Zr3MnFe8 in #160 by DFT-r2SCAN => average atomic basin volume of zirconium from Bader analysis 14.2 Å^3, average atomic basin volume of manganese from Bader analysis 14.1 Å^3, average atomic basin volume of iron from Bader analysis 14.5 Å^3
TaNiIrPt in #119 by DFT-r2SCAN => average atomic basin volume of tantalum from Bader analysis 11.7 Å^3, average atomic basin volume of nickel from Bader analysis 10.9 Å^3, average atomic basin volume of iridium from Bader analysis 17.4 Å^3, average atomic basin volume of platinum from Bader analysis 17.3 Å^3
Sc5O5N in #12 by DFT-r2SCAN => average atomic basin volume of scandium from Bader analysis 8.9 Å^3, average atomic basin volume of oxygen from Bader analysis 13.9 Å^3, average atomic basin volume of nitrogen from Bader analysis 13.7 Å^3
Co14IrPt in #123 by DFT-r2SCAN => average atomic basin volume of cobalt from Bader analysis 10.7 Å^3, average atomic basin volume of iridium from Bader analysis 17.0 Å^3, average atomic basin volume of platinum from Bader analysis 17.0 Å^3
Ba2Pd3CuGe4 in #115 by DFT-r2SCAN => average atomic basin volume of barium from Bader analysis 24.4 Å^3, average atomic basin volume of palladium from Bader analysis 21.5 Å^3, average atomic basin volume of copper from Bader analysis 16.1 Å^3, average atomic basin volume of germanium from Bader analysis 19.8 Å^3
NaAgCuBr5 in C2/c by r2SCAN+U+rVV10 => average atomic basin volume of sodium from Bader analysis 11.1 Å^3, average atomic basin volume of silver from Bader analysis 17.9 Å^3, average atomic basin volume of copper from Bader analysis 14.8 Å^3, average atomic basin volume of bromine from Bader analysis 35.9 Å^3
Sc6Ru5In in #71 by DFT-r2SCAN => average atomic basin volume of scandium from Bader analysis 10.3 Å^3, average atomic basin volume of ruthenium from Bader analysis 23.9 Å^3, average atomic basin volume of indium from Bader analysis 24.0 Å^3
NaSc(BH4)4 in #63 by DFT-r2SCAN => average atomic basin volume of sodium from Bader analysis 10.5 Å^3, average atomic basin volume of scandium from Bader analysis 9.3 Å^3, average atomic basin volume of boron from Bader analysis 4.0 Å^3, average atomic basin volume of hydrogen from Bader analysis 10.5 Å^3
Rh2ZnSn in #123 by DFT-r2SCAN => average atomic basin volume of rhodium from Bader analysis 17.0 Å^3, average atomic basin volume of zinc from Bader analysis 11.1 Å^3, average atomic basin volume of tin from Bader analysis 14.8 Å^3
AgI2Br4 in #1 by r2SCAN+rVV10 => average atomic basin volume of silver from Bader analysis 19.7 Å^3, average atomic basin volume of iodine from Bader analysis 36.8 Å^3, average atomic basin volume of bromine from Bader analysis 33.1 Å^3
Nb4SiBi2 in #140 by DFT-r2SCAN => average atomic basin volume of niobium from Bader analysis 16.5 Å^3, average atomic basin volume of silicon from Bader analysis 15.1 Å^3, average atomic basin volume of bismuth from Bader analysis 29.4 Å^3
CaNi2GeAs in I4mm by DFT-r2SCAN => average atomic basin volume of calcium from Bader analysis 13.1 Å^3, average atomic basin volume of nickel from Bader analysis 14.0 Å^3, average atomic basin volume of germanium from Bader analysis 19.1 Å^3, average atomic basin volume of arsenic from Bader analysis 21.3 Å^3